Computed values

Pb at the Σ5 (210)[001] symmetric tilt grain boundary in bcc Mo (substituting on the most compressed Mo site, one solute atom per 0.89 nm²) was studied in r²SCAN (remark: this method missed its lab check), where its segregation energy relative to a substitutional site in bulk Mo (negative = favorable segregation) equals -0.62 eV.